PBEsol run on BaGa3 [P6_3/mmc, hexagonal], (10-11) face, 10.9 Å film finished: DOS near EF (about ±0.2 eV) = 0.463 states/eV per atom
rVV10 run on ScBi4SbTe9 [Cm], sheet, 2 layers finished: cleaving energy = 0.42 J m⁻²